Relaxed structures from a DFT study of interstitial Ti in MgZn3Se4 (P-43m)

They can include metastable forms and reference structures, such as a clean host or a free molecule. Learned potentials proposed many of the starting structures, and made any amorphous part.

A periodic cell (Mg6Se24TiZn18, charge +2, net moment 2 μB), relaxed in HSE06:
49
Lattice="-5.7376 -5.7376 5.7376 -5.7376 5.7376 5.7376 -5.7376 0 -11.4751" pbc="T T T"
Se -7.196 1.484 -7.198
Zn -8.752 -2.694 -5.931
Zn -8.623 2.899 -5.768
Mg -5.76 0.041 -5.708
Se -9.926 -4.313 -4.277
Se -12.92 -1.457 -4.266
Se -7.201 -1.518 -4.277
Se -9.995 1.486 -4.276
Se -12.924 4.263 -4.23
Zn -11.49 -2.893 -2.905
Zn -8.591 0.038 -2.893
Zn -2.82 0.049 -2.87
Zn -11.508 2.817 -2.87
Zn -5.54 -2.706 -2.729
Se -9.885 -1.585 -1.597
Se -7.209 1.489 -1.492
Se -4.181 -1.368 -1.368
Se -12.964 1.417 -1.373
Se -10.126 4.158 -1.344
Mg -11.299 -0.191 -0.189
Zn -8.58 -2.902 0.003
Mg -5.759 0.054 0.025
Zn -8.591 2.829 0.037
Se -7.222 -1.466 1.431
Se -10.007 -4.258 1.469
Se -12.938 -1.368 1.461
Se -10.106 1.417 1.468
Ti -12.945 1.455 1.466
Se -4.266 1.499 1.459
Se -7.23 4.27 1.46
Zn -5.772 -2.886 2.826
Zn -2.854 0.052 2.832
Zn -11.445 -2.839 2.883
Zn -8.614 -0.055 2.892
Zn -5.755 2.861 2.852
Zn -14.509 -0.231 3.051
Se -4.368 -1.361 4.176
Se -12.922 1.422 4.196
Se -7.246 1.478 4.234
Se -7.168 -4.257 4.293
Se -9.999 -1.48 4.289
Se -4.297 4.252 4.262
Zn -8.584 -2.868 5.744
Mg -5.783 0.061 5.74
Mg -5.734 5.701 5.73
Mg -11.448 -0.032 5.751
Zn -8.569 2.846 5.778
Se -10.001 1.461 7.214
Zn -8.648 -0.056 8.602

A periodic cell (Mg6Se24TiZn18, charge +1, net moment 3 μB), relaxed in HSE06 with forces of up to 0.10 eV/Å left:
49
Lattice="-5.7376 -5.7376 5.7376 -5.7376 5.7376 5.7376 -5.7376 0 -11.4751" pbc="T T T"
Se -7.203 1.483 -7.196
Zn -8.749 -2.743 -5.879
Mg -5.751 0.028 -5.724
Zn -8.612 2.899 -5.746
Se -9.992 -4.296 -4.282
Se -12.94 -1.455 -4.268
Se -7.19 -1.489 -4.284
Se -10.001 1.482 -4.275
Se -12.927 4.263 -4.249
Zn -11.495 -2.893 -2.907
Zn -8.575 0.022 -2.907
Zn -2.835 0.035 -2.888
Zn -11.505 2.82 -2.86
Zn -14.357 -0.024 -2.848
Zn -5.59 -2.741 -2.731
Se -9.889 -1.581 -1.592
Se -7.208 1.483 -1.485
Se -4.191 -1.385 -1.382
Se -12.934 1.421 -1.387
Se -10.088 4.187 -1.383
Mg -11.308 -0.176 -0.171
Zn -8.575 -2.901 0.007
Mg -5.762 0.039 0.016
Zn -8.606 2.828 0.033
Se -12.915 -1.396 1.437
Se -10.088 1.423 1.449
Se -10.015 -4.257 1.467
Se -7.22 -1.456 1.452
Ti -12.944 1.465 1.471
Se -4.269 1.483 1.457
Se -7.215 4.261 1.463
Zn -5.766 -2.882 2.834
Zn -2.848 0.038 2.84
Zn -11.467 -2.84 2.869
Zn -8.634 -0.022 2.875
Zn -5.748 2.854 2.864
Zn -14.47 -0.152 3.002
Se -4.35 -1.38 4.195
Se -7.184 -4.269 4.281
Se -10.008 -1.474 4.28
Se -12.918 1.441 4.255
Se -7.231 1.463 4.254
Se -4.288 4.258 4.266
Zn -8.595 -2.869 5.736
Mg -11.46 -0.025 5.749
Mg -5.737 5.711 5.731
Mg -5.769 0.04 5.752
Zn -8.579 2.84 5.775
Se -10.007 1.45 7.219

A periodic cell (Mg6Se24TiZn18, net moment 2 μB), relaxed in HSE06:
49
Lattice="-5.7376 -5.7376 5.7376 -5.7376 5.7376 5.7376 -5.7376 0 -11.4751" pbc="T T T"
Se -7.15 1.465 -7.251
Zn -8.723 -2.673 -5.938
Zn -8.556 2.876 -5.784
Mg -5.781 -0.017 -5.703
Se -10.096 -4.057 -4.525
Se -9.983 1.476 -4.29
Se -12.88 4.254 -4.26
Se -7.228 -1.527 -4.245
Zn -11.473 -2.841 -2.943
Zn -8.582 0.014 -2.902
Zn -2.764 0.08 -2.939
Zn -11.569 2.71 -2.862
Zn -5.527 -2.666 -2.753
Se -9.917 -1.525 -1.572
Se -7.189 1.478 -1.505
Se -6.933 -4.05 -1.366
Se -4.098 -1.301 -1.423
Se -13.038 1.372 -1.375
Se -10.302 3.878 -1.162
Mg -11.337 -0.118 -0.133
Zn -8.547 -2.848 -0.017
Mg -5.734 0.033 -0.013
Zn -8.594 2.718 0.098
Se -12.814 -1.509 1.331
Se -9.967 -4.282 1.406
Se -4.25 1.511 1.416
Se -7.196 4.246 1.431
Se -7.22 -1.4 1.463
Se -10.094 1.383 1.558
Ti -13.296 1.155 1.838
Zn -11.436 -2.864 2.806
Zn -5.73 -2.815 2.814
Zn -2.799 0.08 2.762
Zn -5.743 2.845 2.844
Zn -8.626 -0.027 2.93
Zn -14.734 -0.309 3.266
Se -4.299 -1.288 4.112
Se -7.147 -4.218 4.229
Se -10.012 -1.505 4.277
Se -7.223 1.482 4.263
Se -4.297 4.219 4.256
Zn -8.568 -2.852 5.71
Mg -11.428 -0.004 5.739
Mg -5.742 0.033 5.732
Zn -8.572 2.884 5.756
Se -7.227 -1.413 7.194
Se -9.986 1.49 7.216
Zn -8.669 -0.03 8.622
Mg -11.459 -0.003 11.428

A periodic cell (Mg6Se24TiZn18, charge -2), relaxed in HSE06:
49
Lattice="-5.7376 -5.7376 5.7376 -5.7376 5.7376 5.7376 -5.7376 0 -11.4751" pbc="T T T"
Se -7.346 1.423 -7.21
Se -9.906 -1.567 -7.063
Mg -5.732 0.044 -5.776
Zn -8.709 2.805 -5.792
Mg -11.402 -0.076 -5.715
Se -10.431 -4.043 -4.264
Se -10.131 1.598 -4.269
Se -7.295 -1.048 -4.172
Se -4.31 1.409 -4.147
Ti -8.307 -3.16 -3.186
Zn -11.812 -2.777 -2.837
Zn -8.653 0.313 -2.813
Zn -5.71 2.805 -2.778
Zn -11.45 3.09 -2.847
Zn -2.957 -0.069 -2.723
Se -12.699 1.239 -1.798
Se -9.904 -1.572 -1.575
Se -4.386 -1.593 -1.529
Se -9.937 4.44 -1.537
Se -7.197 1.588 -1.326
Se -7.288 -4.084 -1.053
Mg -11.341 -0.095 -0.097
Mg -5.745 -0.083 -0.047
Mg -0.106 0.059 0.046
Zn -8.629 3.085 -0.027
Zn -13.602 2.129 0.203
Zn -8.657 -2.784 0.353
Se -12.724 -1.778 1.231
Se -9.668 1.267 1.275
Se -1.562 -1.409 1.493
Se -4.366 1.468 1.469
Se -7.148 -1.377 1.645
Se -7.221 4.317 1.564
Zn -13.72 0.162 2.227
Zn -11.676 2.155 2.171
Zn -3.047 -0.05 2.914
Zn -5.787 2.866 2.913
Zn -5.709 -2.788 3.032
Zn -8.512 0.042 3.045
Se -7.288 -4.241 4.284
Se -10.082 -1.383 4.31
Se -7.175 1.515 4.427
Zn -8.705 -2.878 5.737
Mg -11.541 0.065 5.824
Zn -8.703 2.961 5.755
Se -7.384 -1.376 7.13
Se -10.087 1.552 7.255
Zn -8.753 0.028 8.55
Se -10.077 -1.403 10.049

A periodic cell (Mg6Se24TiZn18, charge -1, net moment 1 μB), relaxed in HSE06:
49
Lattice="-5.7376 -5.7376 5.7376 -5.7376 5.7376 5.7376 -5.7376 0 -11.4751" pbc="T T T"
Se -7.311 1.471 -7.164
Se -9.872 -1.572 -7.095
Mg -11.389 -0.056 -5.766
Zn -8.12 -3.2 -5.726
Mg -5.733 0.11 -5.727
Zn -8.649 2.899 -5.73
Se -10.059 1.547 -4.286
Se -10.309 -4.422 -4.134
Se -6.901 -0.967 -3.824
Ti -8.431 -2.884 -3.269
Zn -11.462 2.976 -2.899
Zn -11.663 -2.878 -2.838
Zn -8.597 0.329 -2.783
Zn -5.764 2.896 -2.805
Zn -2.962 -0.032 -2.728
Se -12.805 1.274 -1.771
Se -4.316 -1.59 -1.513
Se -9.942 -1.523 -1.519
Se -10.026 4.325 -1.434
Se -7.188 1.639 -1.295
Se -7.372 -4.17 -1.25
Mg -11.465 -0.066 -0.1
Mg -5.683 -0.055 -0.093
Mg -0.107 -0.032 -0.075
Zn -8.616 3.032 0.085
Zn -8.605 -2.8 0.307
Se -9.771 1.255 1.311
Se -12.928 -1.488 1.448
Se -1.512 -1.428 1.486
Se -4.312 1.458 1.465
Se -10.042 -4.231 1.589
Se -7.093 -1.393 1.571
Se -7.207 4.362 1.554
Zn -11.968 1.954 1.895
Zn -14.274 0.043 2.825
Zn -2.965 -0.029 2.902
Zn -5.766 2.861 2.867
Zn -5.653 -2.824 2.953
Zn -8.51 0 2.992
Se -7.232 -4.221 4.253
Se -10.034 -1.404 4.31
Se -7.157 1.493 4.361
Zn -8.655 -2.895 5.732
Mg -11.532 0.061 5.746
Zn -8.643 2.951 5.735
Se -7.225 -1.48 7.125
Se -10.044 1.502 7.185
Zn -8.682 -0.045 8.461
Se -10.023 -1.441 9.985

A periodic cell (Mg6Se24TiZn18), relaxed in HSE06 with forces of up to 0.20 eV/Å left:
49
Lattice="-5.7376 -5.7376 5.7376 -5.7376 5.7376 5.7376 -5.7376 0 -11.4751" pbc="T T T"
Se -7.305 1.368 -7.155
Se -9.866 -1.633 -7.099
Mg -5.642 -0.05 -5.875
Zn -8.319 -3.388 -5.786
Mg -11.405 -0.125 -5.771
Zn -8.687 2.774 -5.768
Se -10.018 1.406 -4.288
Se -10.617 -4.262 -4.175
Se -12.949 4.215 -4.243
Se -7.047 -1.324 -4.119
Ti -8.643 -3.223 -3.308
Zn -2.812 0.007 -2.904
Zn -11.328 2.953 -2.901
Zn -5.533 -2.744 -2.764
Zn -8.546 0.127 -2.826
Zn -5.662 2.746 -2.835
Zn -11.83 -2.756 -2.749
Se -12.752 1.305 -1.759
Se -9.822 4.374 -1.623
Se -9.965 -1.502 -1.51
Se -15.757 -1.445 -1.447
Se -4.119 -1.397 -1.367
Se -7.177 1.502 -1.369
Se -7.126 -4.029 -1.349
Mg -0.178 -0.075 -0.094
Mg -11.483 0.014 -0.005
Mg -5.716 -0.009 0.031
Zn -8.656 2.944 -0.026
Zn -8.582 -2.782 0.173
Se -12.746 -1.762 1.279
Se -9.981 -4.339 1.428
Se -4.262 1.442 1.498
Se -10.021 1.499 1.468
Se -7.183 4.247 1.468
Se -7.18 -1.377 1.566
Zn -13.968 0.041 2.268
Zn -5.694 -2.804 2.931
Zn -2.921 -0.11 2.892
Zn -8.617 0.068 2.912
Zn -5.723 2.85 2.886
Se -7.237 -4.223 4.223
Se -10.037 -1.457 4.252
Se -7.153 1.438 4.322
Zn -8.655 -2.896 5.724
Mg -11.53 -0.022 5.694
Zn -8.566 2.792 5.799
Se -7.327 -1.407 7.138
Se -10.115 1.479 7.172
Zn -8.719 0.019 8.515

A periodic cell (Mg6Se24TiZn18, charge +4), relaxed in DD-RSH-CAM:
49
Lattice="-5.7376 -5.7376 5.7376 -5.7376 5.7376 5.7376 -5.7376 0 -11.4751" pbc="T T T"
Se -7.202 1.38 -7.248
Zn -8.621 -2.633 -5.751
Zn -8.622 2.607 -5.756
Mg -5.745 -0.007 -5.727
Se -9.985 -4.381 -4.369
Se -7.159 -1.475 -4.274
Se -10.035 1.379 -4.258
Zn -11.264 3.078 -3.098
Zn -8.534 -0.018 -2.883
Zn -2.918 -0.022 -2.891
Zn -11.704 -2.661 -2.672
Zn -5.479 2.624 -2.653
Se -7.154 -4.249 -1.46
Se -9.928 -1.54 -1.532
Se -4.3 -1.444 -1.479
Se -7.216 1.467 -1.473
Se -15.722 -1.396 -1.384
Se -12.989 1.357 -1.396
Se -10.027 4.248 -1.421
Zn -8.543 -2.886 0.034
Ti -14.356 -0.013 -0.015
Mg -11.156 -0.025 -0.015
Mg -5.75 -0.017 -0.018
Mg -0.346 -0.022 -0.011
Zn -8.564 2.864 0.02
Se -10.006 -4.289 1.395
Se -12.994 -1.399 1.355
Se -7.195 -1.444 1.448
Se -4.28 1.463 1.437
Se -7.212 4.32 1.444
Se -1.57 -1.544 1.505
Se -9.956 1.487 1.487
Zn -6.013 2.622 2.619
Zn -5.798 -2.875 2.84
Zn -8.576 -0.021 2.859
Zn -2.963 -0.02 2.852
Zn -11.432 2.861 2.865
Zn -14.328 0.009 3.113
Se -7.277 -4.249 4.218
Se -4.34 -1.472 4.246
Se -10.022 -1.415 4.263
Se -7.225 1.45 4.31
Zn -8.67 -2.874 5.684
Mg -11.486 -0.011 5.724
Mg -5.758 -0.009 5.698
Zn -8.688 2.851 5.671
Se -7.211 -1.491 7.13
Se -10.077 1.488 7.166
Zn -8.642 0.009 8.334

A periodic cell (Mg6Se24TiZn18, charge +3, net moment 1 μB), relaxed in DD-RSH-CAM:
49
Lattice="-5.7376 -5.7376 5.7376 -5.7376 5.7376 5.7376 -5.7376 0 -11.4751" pbc="T T T"
Se -7.196 1.388 -7.243
Zn -8.618 -2.66 -5.753
Zn -8.62 2.638 -5.755
Mg -5.739 -0.007 -5.728
Se -10.021 -4.322 -4.315
Se -7.168 -1.464 -4.272
Se -10.041 1.388 -4.264
Zn -11.347 2.995 -3.02
Zn -8.559 -0.016 -2.876
Zn -2.911 -0.019 -2.888
Zn -11.623 -2.745 -2.75
Zn -5.568 2.702 -2.729
Se -7.168 -4.259 -1.458
Se -9.955 -1.521 -1.513
Se -4.3 -1.447 -1.477
Se -12.951 1.416 -1.451
Se -7.214 1.464 -1.472
Se -15.754 -1.45 -1.441
Se -10.034 4.24 -1.426
Zn -8.563 -2.881 0.023
Ti -14.355 -0.01 -0.017
Mg -11.234 -0.017 -0.011
Mg -5.75 -0.01 -0.015
Mg -0.265 -0.016 -0.016
Zn -8.573 2.857 0.018
Se -10.011 -4.284 1.411
Se -12.96 -1.451 1.411
Se -7.197 -1.449 1.446
Se -4.283 1.461 1.439
Se -7.209 4.306 1.446
Se -1.544 -1.523 1.484
Se -9.971 1.479 1.483
Zn -5.925 2.702 2.697
Zn -5.788 -2.878 2.841
Zn -2.939 -0.018 2.844
Zn -8.585 -0.018 2.858
Zn -11.445 2.86 2.866
Zn -14.338 -0.004 3.078
Se -7.262 -4.259 4.225
Se -4.331 -1.463 4.242
Se -10.025 -1.43 4.262
Se -7.221 1.454 4.295
Zn -8.66 -2.881 5.688
Mg -11.486 -0.013 5.723
Mg -5.761 -0.009 5.7
Zn -8.67 2.857 5.682
Se -7.203 -1.499 7.135
Se -10.065 1.479 7.164
Zn -8.632 -0.002 8.366

A periodic cell (Mg6Se24TiZn18, charge +2, net moment 2 μB), relaxed in DD-RSH-CAM:
49
Lattice="-5.7376 -5.7376 5.7376 -5.7376 5.7376 5.7376 -5.7376 0 -11.4751" pbc="T T T"
Se -7.187 1.476 -7.187
Zn -8.77 -2.691 -5.94
Zn -8.622 2.899 -5.766
Mg -5.765 0.035 -5.702
Se -9.929 -4.322 -4.287
Se -7.193 -1.532 -4.284
Se -12.911 -1.448 -4.271
Se -9.999 1.476 -4.282
Se -12.912 4.273 -4.231
Zn -11.489 -2.902 -2.911
Zn -8.585 0.031 -2.9
Zn -2.816 0.056 -2.869
Zn -11.51 2.809 -2.868
Zn -5.528 -2.699 -2.712
Se -9.888 -1.585 -1.596
Se -7.204 1.48 -1.489
Se -12.964 1.408 -1.366
Se -4.177 -1.347 -1.349
Se -10.142 4.152 -1.326
Mg -11.293 -0.194 -0.196
Zn -8.577 -2.913 -0.003
Mg -5.76 0.06 0.029
Zn -8.591 2.821 0.042
Se -7.221 -1.458 1.417
Se -10.016 -4.266 1.462
Se -12.932 -1.359 1.455
Ti -12.936 1.442 1.456
Se -10.114 1.409 1.469
Se -4.274 1.5 1.453
Se -7.225 4.281 1.45
Zn -5.774 -2.882 2.821
Zn -2.853 0.059 2.829
Zn -11.446 -2.838 2.881
Zn -8.614 -0.053 2.892
Zn -5.757 2.866 2.852
Zn -14.522 -0.235 3.062
Se -4.385 -1.341 4.173
Se -12.909 1.414 4.195
Se -7.242 1.476 4.241
Se -7.157 -4.258 4.302
Se -10.006 -1.474 4.295
Se -4.303 4.259 4.27
Zn -8.583 -2.864 5.744
Mg -11.448 -0.03 5.748
Mg -5.786 0.065 5.74
Mg -5.733 5.702 5.731
Zn -8.566 2.851 5.783
Se -10.009 1.456 7.205
Zn -8.65 -0.054 8.601

A periodic cell (Mg6Se24TiZn18, charge +1, net moment 3 μB), relaxed in DD-RSH-CAM:
49
Lattice="-5.7376 -5.7376 5.7376 -5.7376 5.7376 5.7376 -5.7376 0 -11.4751" pbc="T T T"
Se -7.195 1.474 -7.192
Zn -8.75 -2.742 -5.878
Mg -5.75 0.026 -5.723
Zn -8.613 2.896 -5.747
Se -9.994 -4.31 -4.296
Se -7.182 -1.489 -4.293
Se -12.928 -1.45 -4.273
Se -10.007 1.472 -4.28
Se -12.92 4.267 -4.244
Zn -11.489 -2.899 -2.909
Zn -8.576 0.017 -2.907
Zn -2.834 0.039 -2.879
Zn -11.501 2.82 -2.856
Zn -5.592 -2.741 -2.731
Se -9.907 -1.566 -1.577
Se -7.202 1.474 -1.48
Se -4.2 -1.379 -1.378
Se -12.94 1.417 -1.392
Se -10.089 4.197 -1.378
Mg -11.319 -0.167 -0.161
Zn -8.577 -2.906 -0.001
Mg -5.758 0.041 0.018
Zn -8.606 2.826 0.033
Se -7.218 -1.453 1.436
Se -12.917 -1.399 1.439
Se -10.017 -4.268 1.462
Se -10.084 1.42 1.453
Ti -12.934 1.454 1.459
Se -4.276 1.486 1.454
Se -7.217 4.269 1.457
Zn -5.767 -2.875 2.832
Zn -2.851 0.042 2.839
Zn -11.466 -2.842 2.871
Zn -8.63 -0.025 2.877
Zn -5.751 2.861 2.864
Zn -14.47 -0.148 3.003
Se -4.354 -1.374 4.2
Se -7.174 -4.265 4.288
Se -10.012 -1.471 4.288
Se -12.904 1.427 4.259
Se -7.23 1.465 4.257
Se -4.295 4.261 4.273
Zn -8.593 -2.864 5.738
Mg -5.771 0.042 5.746
Mg -5.742 5.707 5.729
Mg -11.455 -0.029 5.753
Zn -8.579 2.849 5.777
Se -10.011 1.453 7.212
Zn -8.625 -0.028 8.624

A periodic cell (Mg6Se24TiZn18, net moment 2 μB), relaxed in DD-RSH-CAM:
49
Lattice="-5.7376 -5.7376 5.7376 -5.7376 5.7376 5.7376 -5.7376 0 -11.4751" pbc="T T T"
Se -7.131 1.457 -7.243
Zn -8.716 -2.647 -5.977
Zn -8.548 2.878 -5.781
Mg -5.779 -0.032 -5.706
Se -10.097 -4.041 -4.567
Se -9.986 1.464 -4.31
Se -12.858 4.267 -4.266
Se -7.225 -1.529 -4.246
Zn -2.747 0.099 -2.952
Zn -11.456 -2.851 -2.943
Zn -8.58 0.013 -2.905
Zn -11.576 2.684 -2.876
Zn -5.486 -2.636 -2.762
Se -9.926 -1.511 -1.562
Se -7.171 1.465 -1.502
Se -6.885 -4.028 -1.363
Se -4.076 -1.265 -1.411
Se -13.051 1.35 -1.373
Se -10.386 3.783 -1.081
Mg -11.342 -0.104 -0.129
Zn -8.547 -2.859 -0.036
Mg -5.726 0.036 -0.013
Zn -8.581 2.693 0.103
Se -12.825 -1.48 1.341
Se -9.975 -4.291 1.388
Se -7.216 -1.391 1.442
Se -4.253 1.517 1.401
Se -7.189 4.256 1.408
Se -10.095 1.361 1.57
Ti -13.349 1.136 1.897
Zn -2.788 0.096 2.749
Zn -11.44 -2.863 2.797
Zn -5.723 -2.803 2.798
Zn -5.749 2.848 2.838
Zn -8.622 -0.043 2.938
Zn -14.846 -0.308 3.385
Se -4.31 -1.254 4.095
Se -7.123 -4.216 4.229
Se -10.02 -1.512 4.282
Se -7.219 1.48 4.267
Se -4.304 4.214 4.265
Zn -8.551 -2.849 5.706
Mg -11.421 -0.003 5.729
Mg -5.746 0.037 5.724
Zn -8.568 2.893 5.759
Se -7.209 -1.408 7.189
Se -9.987 1.483 7.203
Zn -8.678 -0.046 8.616
Mg -11.45 -0.002 11.423

A periodic cell (Mg6Se24TiZn18, charge -1, net moment 1 μB), relaxed in DD-RSH-CAM:
49
Lattice="-5.7376 -5.7376 5.7376 -5.7376 5.7376 5.7376 -5.7376 0 -11.4751" pbc="T T T"
Se -9.925 -1.565 -7.194
Se -7.322 1.443 -7.142
Zn -8.178 -3.037 -5.781
Mg -11.357 -0.086 -5.763
Zn -8.636 2.919 -5.701
Mg -5.804 0.108 -5.644
Se -10.064 1.529 -4.282
Se -10.23 -4.461 -4.106
Se -6.81 -0.849 -3.611
Ti -8.5 -2.721 -3.273
Zn -11.526 2.901 -2.886
Zn -11.648 -2.923 -2.815
Zn -2.944 -0.027 -2.753
Zn -8.625 0.405 -2.691
Se -12.883 1.246 -1.738
Se -4.265 -1.616 -1.521
Se -10.035 -1.455 -1.467
Se -7.369 -4.26 -1.39
Se -10.167 4.217 -1.289
Se -7.155 1.698 -1.25
Mg -5.661 -0.065 -0.156
Mg -0.067 -0.018 -0.066
Mg -11.552 0.038 0.016
Zn -8.609 -2.808 0.151
Zn -8.6 3.005 0.182
Se -9.768 1.249 1.382
Se -4.307 1.449 1.416
Se -10.001 -4.216 1.531
Se -12.979 -1.442 1.516
Se -7.085 -1.432 1.45
Se -1.476 -1.431 1.465
Se -7.154 4.398 1.542
Zn -11.937 2.219 1.861
Zn -5.67 -2.866 2.849
Zn -11.477 -2.837 2.895
Zn -2.959 -0.026 2.851
Zn -5.745 2.848 2.85
Zn -14.464 -0.128 3.016
Zn -8.444 -0.054 2.959
Se -7.192 -4.241 4.239
Se -9.996 -1.418 4.288
Se -7.101 1.446 4.348
Zn -8.626 -2.904 5.705
Mg -11.512 0.055 5.677
Zn -8.589 2.91 5.715
Se -7.179 -1.518 7.116
Se -10.019 1.452 7.126
Zn -8.677 -0.1 8.437
Se -10.024 -1.455 9.992

A periodic cell (Mg6Se24TiZn18, charge -2), relaxed in DD-RSH-CAM:
49
Lattice="-5.7376 -5.7376 5.7376 -5.7376 5.7376 5.7376 -5.7376 0 -11.4751" pbc="T T T"
Se -7.343 1.416 -7.213
Se -9.884 -1.59 -7.036
Mg -5.729 0.062 -5.784
Zn -8.705 2.807 -5.793
Mg -11.392 -0.094 -5.706
Se -10.438 -4.075 -4.258
Se -10.135 1.591 -4.281
Se -7.263 -1.03 -4.165
Se -4.307 1.41 -4.163
Ti -8.317 -3.142 -3.181
Zn -11.453 3.094 -2.859
Zn -11.8 -2.773 -2.833
Zn -8.649 0.324 -2.812
Zn -5.71 2.806 -2.787
Zn -2.965 -0.084 -2.742
Se -12.691 1.245 -1.79
Se -9.914 -1.55 -1.557
Se -4.405 -1.615 -1.55
Se -9.935 4.461 -1.55
Se -7.183 1.584 -1.316
Se -7.275 -4.097 -1.057
Mg -11.362 -0.072 -0.077
Mg -5.752 -0.103 -0.057
Mg -0.113 0.057 0.041
Zn -8.631 3.09 -0.032
Zn -13.656 2.203 0.177
Zn -8.646 -2.774 0.343
Se -12.723 -1.765 1.229
Se -9.675 1.269 1.27
Se -1.567 -1.414 1.47
Se -4.374 1.44 1.461
Se -7.21 4.314 1.557
Se -7.127 -1.38 1.652
Zn -11.658 2.218 2.218
Zn -13.766 0.157 2.265
Zn -3.04 -0.067 2.916
Zn -5.781 2.857 2.911
Zn -5.701 -2.806 3.046
Zn -8.512 0.043 3.041
Se -7.297 -4.26 4.284
Se -10.088 -1.376 4.313
Se -7.156 1.498 4.434
Zn -8.711 -2.886 5.739
Zn -8.708 2.941 5.741
Mg -11.542 0.065 5.826
Se -7.378 -1.381 7.123
Se -10.09 1.54 7.254
Zn -8.74 0.029 8.555
Se -10.08 -1.395 10.052

A periodic cell (Mg6Se24TiZn18), relaxed in DD-RSH-CAM:
49
Lattice="-5.7376 -5.7376 5.7376 -5.7376 5.7376 5.7376 -5.7376 0 -11.4751" pbc="T T T"
Se -9.858 -1.643 -7.075
Se -7.309 1.361 -7.143
Mg -5.637 -0.048 -5.881
Zn -8.32 -3.399 -5.768
Mg -11.403 -0.132 -5.765
Zn -8.689 2.781 -5.762
Se -10.027 1.403 -4.292
Se -4.246 1.387 -4.311
Se -12.947 4.218 -4.253
Se -10.636 -4.256 -4.181
Se -7.046 -1.326 -4.15
Ti -8.659 -3.207 -3.299
Zn -2.812 0.002 -2.902
Zn -11.324 2.963 -2.904
Zn -5.541 -2.755 -2.773
Zn -8.541 0.126 -2.839
Zn -5.663 2.744 -2.836
Zn -11.847 -2.749 -2.739
Se -12.739 1.309 -1.749
Se -9.806 4.392 -1.632
Se -9.96 -1.502 -1.508
Se -15.758 -1.43 -1.438
Se -4.13 -1.4 -1.365
Se -7.169 1.488 -1.367
Se -7.131 -4.052 -1.349
Mg -0.185 -0.069 -0.091
Mg -11.478 0.012 -0.007
Mg -5.712 -0.01 0.037
Zn -8.648 2.944 -0.033
Zn -8.58 -2.789 0.173
Se -12.741 -1.749 1.278
Se -4.263 1.435 1.506
Se -10.021 1.497 1.454
Se -7.177 4.25 1.464
Se -7.168 -1.376 1.565
Zn -13.977 0.059 2.259
Zn -5.689 -2.806 2.937
Zn -2.918 -0.116 2.897
Zn -8.616 0.07 2.907
Zn -5.721 2.854 2.89
Se -7.236 -4.226 4.226
Se -10.041 -1.451 4.252
Se -7.139 1.427 4.324
Zn -8.66 -2.898 5.725
Mg -11.532 -0.022 5.694
Zn -8.565 2.786 5.794
Se -7.331 -1.4 7.133
Se -10.123 1.478 7.164
Zn -8.718 0.03 8.519

A periodic cell (Mg6Se24TiZn18, net moment 2 μB), relaxed in DD-RSH-CAM:
49
Lattice="-5.7376 -5.7376 5.7376 -5.7376 5.7376 5.7376 -5.7376 0 -11.4751" pbc="T T T"
Se -7.312 1.357 -7.145
Se -9.851 -1.667 -7.042
Mg -5.616 -0.045 -5.91
Mg -11.406 -0.141 -5.784
Zn -8.7 2.784 -5.758
Zn -8.188 -3.53 -5.553
Se -10.067 1.419 -4.293
Se -4.259 1.378 -4.307
Se -10.59 -4.188 -4.241
Se -7.092 -1.345 -4.242
Ti -8.692 -3.045 -3.063
Zn -2.827 -0.03 -2.902
Zn -8.551 0.155 -2.881
Zn -11.338 3.005 -2.896
Zn -11.886 -2.772 -2.777
Zn -5.663 2.75 -2.831
Se -12.762 1.356 -1.724
Se -9.795 4.416 -1.662
Se -10.002 -1.457 -1.459
Se -15.769 -1.431 -1.435
Se -4.18 -1.445 -1.414
Se -7.163 1.462 -1.383
Se -7.118 -4.157 -1.341
Mg -0.17 -0.053 -0.065
Zn -8.65 2.953 -0.084
Mg -11.504 0.035 0.01
Mg -5.697 -0.03 0.03
Zn -8.572 -2.832 0.179
Se -12.763 -1.744 1.297
Se -9.995 1.487 1.43
Se -7.161 -1.409 1.545
Se -4.264 1.423 1.503
Se -7.184 4.227 1.458
Zn -13.813 0.269 2.074
Zn -2.945 -0.144 2.923
Zn -8.602 0.05 2.885
Zn -5.721 2.842 2.886
Zn -11.338 2.923 2.896
Zn -5.684 -2.811 2.972
Se -7.248 -4.251 4.224
Se -10.023 -1.462 4.248
Se -7.147 1.42 4.313
Zn -8.648 -2.909 5.733
Mg -11.482 -0.062 5.743
Zn -8.579 2.791 5.767
Se -7.349 -1.373 7.138
Se -10.116 1.49 7.178
Se -7.232 4.228 7.211
Zn -8.723 0.054 8.552

A periodic cell (Mg6Se24TiZn18, charge -1, net moment 3 μB), relaxed in DD-RSH-CAM:
49
Lattice="-5.7376 -5.7376 5.7376 -5.7376 5.7376 5.7376 -5.7376 0 -11.4751" pbc="T T T"
Zn -8.611 -0.039 -8.537
Se -7.185 1.549 -7.245
Se -9.764 -1.639 -7.042
Zn -8.575 2.91 -5.752
Zn -8.175 -3.42 -5.689
Mg -11.288 -0.119 -5.706
Mg -5.75 0.171 -5.713
Se -10.006 1.553 -4.282
Se -10.186 -4.556 -4.231
Se -6.948 -0.828 -3.81
Ti -8.758 -2.565 -3.274
Zn -11.5 -2.782 -2.972
Zn -11.517 2.908 -2.925
Zn -2.929 -0.028 -2.76
Zn -8.689 0.361 -2.604
Se -12.853 1.186 -1.81
Se -7.36 -4.256 -1.499
Se -4.305 -1.581 -1.539
Se -9.994 -1.371 -1.277
Se -10.167 4.196 -1.298
Se -7.148 1.661 -1.239
Mg -5.649 -0.06 -0.091
Mg -11.558 0.089 0.06
Zn -8.529 -2.792 0.158
Zn -8.616 2.972 0.186
Se -1.512 -1.458 1.447
Se -9.955 -4.214 1.515
Se -12.96 -1.448 1.514
Se -7.062 -1.409 1.537
Se -9.899 1.375 1.503
Se -4.268 1.401 1.477
Se -7.16 4.366 1.543
Zn -12.066 2.388 1.901
Zn -11.472 -2.863 2.889
Zn -5.596 -2.819 2.945
Zn -5.743 2.818 2.851
Zn -14.489 -0.165 2.978
Zn -8.506 -0.025 2.982
Se -7.189 -4.232 4.235
Se -4.283 4.258 4.236
Se -10.033 -1.428 4.304
Se -7.078 1.411 4.364
Mg -5.85 5.662 5.63
Zn -8.657 -2.936 5.702
Mg -11.559 0.063 5.676
Zn -8.615 2.896 5.67
Se -7.239 -1.494 7.059
Se -10.064 1.488 7.118
Zn -8.734 -0.103 8.395
